Q: What does harmonic transition-state theory on rev-vdW-DF2 give for the reaction Mo((CH3)3CN)2(N(CH3)2)2* + H* → Mo((CH3)3CN)2(N(CH3)2)* + HN(CH3)2* on Mo(110) precovered with 9.1 H per nm² (1.75 nm² surface supercell) (remark: this method missed its lab check on clean surfaces' barriers; the barrier may be too low, as DFT didn't follow the whole path; DFT didn't follow the whole path; may be too fast, as any rise to the separated fragments isn't counted)?
A: The log10 of the forward rate constant in s⁻¹ (200 °C, per site at unit coverages) is -1.4, the log10 of the forward rate constant in s⁻¹ (300 °C, per site at unit coverages) is 1.3 and the log10 of the forward rate constant in s⁻¹ (400 °C, per site at unit coverages) is 3.1.